PBE+rVV10L run on In5GaSe6, freestanding sheet (remark: doubtful) finished: ionization energy = 5.91 eV